Simulation summary

Formula & Functional & Remark & Result \\
\hline
gas-phase reaction [V(OH)4]2 → 2 V(OH)4 & CCSD(T)//PBE0-D3(BJ) & not checked against measurements; a ground state's spin is unsure & ΔH_diss at 298 K 110.8 kJ mol⁻¹ \\
the gas-phase reaction [InMeCl2]2 → 2 InMeCl2 & CCSD(T)//PBE0-D3(BJ) & - & ΔH_diss at 298 K 132.0 kJ mol⁻¹ \\
gas-phase reaction [Mg(OSiMe3)2]2 → 2 Mg(OSiMe3)2 & r²SCAN-D4//PBE0-D3(BJ) & not checked against measurements & ΔH_diss at 298 K 279.5 kJ mol⁻¹ \\
gas-phase reaction Ta2Cl10 → 2 TaCl5 & optB88-vdW//PBE0-D3(BJ) & not checked against measurements & heat of dissociation at 298 K 52.4 kJ mol⁻¹ \\
the gas-phase reaction Al2(CH3)4Cl2 → 2 Al(CH3)2Cl & RPBE//PBE0-D3(BJ) & not checked against measurements & heat of dissociation at 298 K 83.7 kJ mol⁻¹ \\
gas-phase reaction Cu4I4 → 4 CuI & ωB97M(2)//PBE0-D3(BJ) & not checked against measurements & heat of dissociation at 298 K 779.4 kJ mol⁻¹ \\
gas-phase reaction [AlH2(SH)]2 → 2 AlH2(SH) & CCSD(T)//PBE0-D3(BJ) & not checked against measurements & ΔH_diss at 298 K 153.2 kJ mol⁻¹ \\
gas-phase reaction [Ga(NH2)]2 → 2 Ga(NH2) & PBE0-D3(BJ) & not checked against measurements & ΔH_diss at 298 K 86.8 kJ mol⁻¹; ΔS_rxn at 298 K and 1 bar 164 J/(mol K) \\
gas-phase reaction [NbI5]2 → 2 NbI5 & r²SCAN-D4//PBE0-D3(BJ) & not checked against measurements & ΔH_diss at 298 K 39.6 kJ mol⁻¹ \\
gas-phase reaction [In(NEt2)]2 → 2 In(NEt2) & ωB97M-V//PBE0-D3(BJ) & not checked against measurements & ΔH_diss at 298 K 107.8 kJ mol⁻¹; reaction Gibbs free energy at 298 K and 1 bar 56 kJ mol⁻¹; reaction Gibbs free energy at 500 K and 1 bar 18 kJ mol⁻¹; reaction Gibbs free energy at 700 K and 1 bar -19 kJ mol⁻¹ \\
gas-phase reaction Ta2F10 → 2 TaF5 & ωB97M(2)//PBE0-D3(BJ) & not checked against measurements & heat of dissociation at 298 K 114.3 kJ mol⁻¹ \\
gas-phase reaction [TaEt5]2 → 2 TaEt5 & ωB97M-V//PBE0-D3(BJ) & not checked against measurements; the dimer is a loose pair & ΔH_diss at 298 K 6.0 kJ mol⁻¹; reaction Gibbs free energy at 298 K and 1 bar -35 kJ mol⁻¹; reaction Gibbs free energy at 500 K and 1 bar -72 kJ mol⁻¹; reaction Gibbs free energy at 700 K and 1 bar -109 kJ mol⁻¹ \\
the gas-phase reaction [B(NHMe)3]2 → 2 B(NHMe)3 & ωB97M(2)//PBE0-D3(BJ) & not checked against measurements; the dimer is a loose pair & ΔH_diss at 298 K 15.1 kJ mol⁻¹ \\
the gas-phase reaction [BaI2]2 → 2 BaI2 & CCSD(T)//PBE0-D3(BJ) & not checked against measurements & ΔH_diss at 298 K 222.0 kJ mol⁻¹ \\
gas-phase reaction [LaMe3]2 → 2 LaMe3 & CCSD(T)//PBE0-D3(BJ) & not checked against measurements & ΔH_diss at 298 K 230.5 kJ mol⁻¹ \\
gas-phase reaction [La(SiH3)3]2 → 2 La(SiH3)3 & PBE0-D3(BJ) & not checked against measurements; a species has a lower, rearranged form & ΔH_diss at 298 K 387.6 kJ mol⁻¹; ΔS_rxn at 298 K and 1 bar 316 J/(mol K) \\
gas-phase reaction Mo2O2F8 → 2 MoOF4 & PBE0-D3(BJ) & not checked against measurements & heat of dissociation at 298 K 42.2 kJ mol⁻¹; ΔS_rxn (298 K, 1 bar) 169 J/(mol K) \\
gas-phase reaction [Ga(OiPr)]2 → 2 Ga(OiPr) & PBE0-D3(BJ) & not checked against measurements & ΔH_diss at 298 K 120.2 kJ mol⁻¹; ΔS_rxn at 298 K and 1 bar 203 J/(mol K) \\
gas-phase reaction [Y(SH)3]2 → 2 Y(SH)3 & CCSD(T)//PBE0-D3(BJ) & not checked against measurements & ΔH_diss at 298 K 278.2 kJ mol⁻¹ \\
gas-phase reaction [WCl5]2 → 2 WCl5 & CCSD(T)//PBE0-D3(BJ) & not checked against measurements; a ground state's spin is unsure; spin-orbit coupling is treated only roughly & ΔH_diss at 298 K 77.2 kJ mol⁻¹ \\
gas-phase reaction Ta2Br10 → 2 TaBr5 & ωB97M-V//PBE0-D3(BJ) & not checked against measurements & heat of dissociation at 298 K 60.8 kJ mol⁻¹ \\
the gas-phase reaction [YPh3]2 → 2 YPh3 & ωB97M(2)//PBE0-D3(BJ) & not checked against measurements & ΔH_diss at 298 K 318.5 kJ mol⁻¹ \\
gas-phase reaction Ta2I10 → 2 TaI5 & PBE0-D3(BJ) & not checked against measurements & heat of dissociation at 298 K 76.1 kJ mol⁻¹; ΔS_rxn (298 K, 1 bar) 205 J/(mol K) \\
gas-phase reaction [SiH2]2 → 2 SiH2 & CCSD(T)//PBE0-D3(BJ) & not checked against measurements & ΔH_diss at 298 K 252.1 kJ mol⁻¹ \\
gas-phase reaction W2Cl10 → 2 WCl5 & optB88-vdW//PBE0-D3(BJ) & not checked against measurements; spin-orbit coupling is treated only roughly; a ground state's spin is unsure & heat of dissociation at 298 K 65.7 kJ mol⁻¹ \\
gas-phase reaction [BH2(NMe2)]2 → 2 BH2(NMe2) & PBE0-D3(BJ) & not checked against measurements & ΔH_diss at 298 K 86.4 kJ mol⁻¹; ΔS_rxn at 298 K and 1 bar 199 J/(mol K) \\
gas-phase reaction Ti2I8 → 2 TiI4 & CCSD(T)//PBE0-D3(BJ) & not checked against measurements & heat of dissociation at 298 K 22.5 kJ mol⁻¹ \\
gas-phase reaction [Ta(OMe)5]2 → 2 Ta(OMe)5 & ωB97M-V//PBE0-D3(BJ) & not checked against measurements & ΔH_diss at 298 K 161.9 kJ mol⁻¹; reaction Gibbs free energy at 298 K and 1 bar 89 kJ mol⁻¹; reaction Gibbs free energy at 500 K and 1 bar 41 kJ mol⁻¹; reaction Gibbs free energy at 700 K and 1 bar -6 kJ mol⁻¹ \\
gas-phase reaction [WI5]2 → 2 WI5 & ωB97M-V//PBE0-D3(BJ) & not checked against measurements; a ground state's spin is unsure & ΔH_diss at 298 K 50.3 kJ mol⁻¹; reaction Gibbs free energy at 298 K and 1 bar -17 kJ mol⁻¹; reaction Gibbs free energy at 500 K and 1 bar -68 kJ mol⁻¹; reaction Gibbs free energy at 700 K and 1 bar -118 kJ mol⁻¹ \\
the gas-phase reaction [GaH2F]2 → 2 GaH2F & ωB97M-V//PBE0-D3(BJ) & not checked against measurements & ΔH_diss at 298 K 161.4 kJ mol⁻¹; reaction Gibbs free energy at 298 K and 1 bar 110 kJ mol⁻¹; reaction Gibbs free energy at 500 K and 1 bar 75 kJ mol⁻¹; reaction Gibbs free energy at 700 K and 1 bar 42 kJ mol⁻¹ \\
gas-phase reaction [LuI3]2 → 2 LuI3 & CCSD(T)//PBE0-D3(BJ) & not checked against measurements & ΔH_diss at 298 K 210.1 kJ mol⁻¹ \\
gas-phase reaction [BEt3]2 → 2 BEt3 & PBE0-D3(BJ) & not checked against measurements; the dimer is a loose pair & ΔH_diss at 298 K 18.7 kJ mol⁻¹; ΔS_rxn at 298 K and 1 bar 155 J/(mol K) \\